DFT results

We ran vdW-DF-cx on ε-Ti2N (P42/mnm) (-1.5% uniaxial strain along [001]) and found that its DOS within ~0.2 eV of E_F is 0.476 states/eV per atom.
When SrPbGe2O6 (Fm-3m, no. 225) (+0.75% [111] uniaxial strain) is calculated with LDA, the E_strain is 0.669 meV per atom and the σ (uniaxial, tension positive) is 2.588 GPa.
When WCo4 (I4/m) is calculated with HSE06, the calculated electronic band gap is 0.00 eV.
When SnPb2TeO4Br2 (Amm2, no. 38) (biaxially strained by +1.2% in the (100) plane) is calculated with r2SCAN, the m_e* is 0.35 m₀.
When SrCuSeF (P4/nmm, no. 129) is calculated with SevenNet-0 (machine-learned potential), the E_form is -2.03 eV per atom.
When LaInCuTeSe2 (Pm, no. 6) is calculated with r2SCAN, the density is 5.743 g/cc, the mean distance to the closest neighbouring atom is 2.749 angstrom, the lattice parameter a is 9.137 angstrom, the lattice parameter b is 4.159 angstrom, the unit-cell parameter c is 9.392 angstrom and the β (conventional cell) is 102.4 degrees.
When Pt6Cu8SnPb (P-1) (-0.5% biaxial strain in the (001) plane) is calculated with r2SCAN, the mean atomic volume is 14.3 Å3/atom.
When MgIn2SnO6 (P-3m1, no. 164) is calculated with rev-vdW-DF2, the power reflection coefficient at 589 nm is 15.80 %, the optical constant n at 589 nm is 2.230, the k at 589 nm is 0.401, the optical constant n at 193 nm is 1.996 and the k at 193 nm is 0.767.